First-principles data

| formula | case | method | remark | log10(A / s⁻¹) for the reaction from the adsorbed state at 250 °C | log10 of the rate constant from the adsorbed state in s⁻¹ at 250 °C |
|---|---|---|---|---|---|
| a-Al2O3 with a surface OH coverage of 7.2 per nm² | reaction O-H* + MoO2Br2 → O-MoOBr2(OH)*, cell footprint 1.11 nm², gas pressure set to 10 Pa | transition-state theory on r2SCAN+rVV10 | this method missed its lab check on sticking probabilities; includes a surface proton's move; one patch of a glass that a learned potential made; the slab has a lower form; with estimated vibrations | 13.3 | 4.2 |
| a-SiO2 with a surface OH coverage of 4.1 per nm² | reaction O-[C4H12NSi]* + Hf(NMe2)4 → O-Hf(NMe2)3* + [C4H12NSi]NMe2 (Hf(NMe2)4 = tetrakis(dimethylamido)hafnium) at a full inhibitor layer of bis(dimethylamino)dimethylsilane (bound by SiMe2(NMe2)2 + H* → SiC4H12N* + C2H7N; 2.1 per nm²), cell footprint 1.45 nm², gas pressure set to 10 Pa | transition-state theory on r2SCAN+rVV10 | not checked against measurements; one patch of a glass that a learned potential made; the slab has a lower form; with estimated vibrations | 11.2 | -7.2 |